DFT results

Crystal; Space group; Case; Theory; Result
Sc3S4; C2/m; -; r²SCAN; DOS within ~0.4 eV of EF 0.301 states/eV per atom
BaSr2Ca3Mg6; C2/m; -; optB88-vdW; DOS within ~0.4 eV of EF 0.868 states/eV per atom
LaCuGa; Imm2; lattice parameters set to LaPdGa values; r2SCAN+SOC; DOS within ~0.4 eV of EF 0.538 states/eV per atom
ordered Mg0.5Cd0.5GeBi2; I-4; -; LDA; DOS within ~0.4 eV of EF 0.131 states/eV per atom
Ti3Sn2S5Se5; P3m1; -; rVV10; DOS within ~0.4 eV of EF 0.338 states/eV per atom
InBi; F-43m; -; HISS; "DOS within ~0.4 eV of EF 0.048 states/eV per atom; maximum phonon frequency at Γ (simulation cell) 153.3 cm⁻¹"
ordered Hf0.75Zr0.25Se1.5Te0.5; P2/m; -; rVV10; "DOS within ~0.4 eV of EF 0.201 states/eV per atom; GH 21.02 GPa; VRH Young's modulus 51.82 GPa; Hill-averaged Poisson ratio 0.233"
HfZrTa2V4Ge4; I4mm; -; WC; DOS within ~0.4 eV of EF 0.502 states/eV per atom